| compound | case | functional | remark | result |
|---|---|---|---|---|
| As hopping along the Rh/TiN coincidence interface (Rh(111) ∥ TiN(111), Ti-terminated) | 16:13 lattice match, 13.9° rotation, strains of -0.4% and -0.4% in TiN | RPBE | the same calculation in r2SCAN missed its lab check; an idealized interface | vacancy-mediated migration barrier of substitutional As on Rh sites along [-101], as an As–vacancy pair 1.45 eV; vacancy-mediated migration barrier of substitutional As on Rh sites along [1-21], as an As–vacancy pair 1.45 eV |
| As diffusion along the Σ11 (113)[1-10] symmetric tilt grain boundary in fcc Rh | - | RPBE | the same calculation in r2SCAN missed its lab check | vacancy-mediated migration barrier of substitutional As on Rh sites along [1-10], as an As–vacancy pair 1.14 eV; vacancy-mediated migration barrier of substitutional As on Rh sites along [33-2], as an As–vacancy pair 1.44 eV; Em(As_i) along [1-10], interstitial or interstitialcy 1.87 eV; Em(As_i) along [33-2], interstitial or interstitialcy 1.94 eV |